NaTlS$_{3}$ (Cm, monoclinic), neutral Na-on-Tl antisite, periodic cell with 30 atoms by DSH => computed largest gap near E$_{F}$ 2.544 eV, computed energy gap between occupied and unoccupied states 2.544 eV
Mg$_{4}$Pd$_{5}$Bi (P4/mmm, tetragonal), (101) facet, 9.5 Å thick film by r2SCAN meta-GGA => ⟨d$_{NN}$⟩ 2.674 angstrom, distance between the top and bottom atomic planes of the slab 8.596 angstrom, shortest nearest-neighbor distance 2.590 angstrom
ordered Mg$_{0.2}$Cd$_{0.2}$Hg$_{0.6}$S (R3m, rhombohedral), Br substitutional on S (next to 1 Cd and 3 Hg), 1 out of 20 by HSE06 hybrid DFT (remark: doubtful) => energy of substitution 0.3 eV
Rb$_{4}$IrO$_{4}$ (C2/m, monoclinic), (010) facet, 9.7 Å thick film by DFT (PBEsol) (remark: doubtful: two programs disagree under PBEsol) => surface energy 0.6 J/m^2
Sr$_{4}$ZnIn$_{3}$ (P4/mmm, tetragonal), (110) facet, 5.6 Å thick film by HSE06 hybrid DFT (remark: doubtful: it includes the strain energy of another functional's geometry) => surface energy 0.5 J/m^2
C2NH8Br (P21/m), Se substituting for Br, 1 in 4 by r²SCAN+D3(BJ) => computed largest gap near E$_{F}$ 3.704 eV, computed energy gap between occupied and unoccupied states 0.809 eV
Sr$_{2}$CdAs$_{2}$ (Cmc2$_{1}$, orthorhombic), neutral As monovacancy (8-fold site), periodic cell with 30 atoms by TASK => total spin moment per cell 0.994 Bohr magnetons, largest on-site spin moment 0.112 Bohr magnetons
tetragonal potassium borohydride, (001) facet, 13.0 Å thick film by HISS => computed electronic band gap 7.5 eV